Calculated properties

Compound, Space group, System, Method, Remark, Result
sapphire (Al2O3), -, "Ag_{Al} center, total spin moment of 0 μB in the +2 charge state and 1 μB in the +1 charge state", HISS, such values missed their lab check, "relaxation energy (charge +2, from the geometry of charge +1) 1.10 eV; Huang Rhys factor (charge +2, from the geometry of charge +1) 15; effective phonon energy (charge +2, along the +2/+1 configuration coordinate) 63 meV; relaxation energy (charge +1, from the geometry of charge +2) 1.24 eV; Huang Rhys factor (charge +1, from the geometry of charge +2) 17; effective phonon energy (charge +1, along the +2/+1 configuration coordinate) 63 meV"
beta-Ga2O3, C2/m, "Va_{Ga}-S_{O}, mean bond lengths 1.84 Å to the 4 O neighbours of the Ga site and 1.87 Å to the 3 Ga neighbours of the O site, net magnetization 0 μB at charge +1 and 1 μB at charge 0", HISS, one charge is never the lowest (negative U); the same atoms are lower as another defect; a lower electronic state was found; it has rearranged away from the named sites; from an extrapolated curve; such values missed their lab check, "relaxation energy (charge 0, from the geometry of charge +1) 3.06 eV; Huang Rhys factor (charge 0, from the geometry of charge +1) 74"
wurtzite GaN, P63mc, "P on N's site next to Sc on Ga's site, net spin 1 μB at charge +1 and 0 μB at charge 0", HISS, the pair isn't bound at some charges; such values missed their lab check, "relaxation energy (charge +1, from the geometry of charge 0) 0.57 eV; Huang Rhys factor (charge +1, from the geometry of charge 0) 14; effective phonon energy (charge +1, along the +1/0 configuration coordinate) 36 meV; relaxation energy (charge 0, from the geometry of charge +1) 0.68 eV; Huang Rhys factor (charge 0, from the geometry of charge +1) 15; effective phonon energy (charge 0, along the +1/0 configuration coordinate) 41 meV"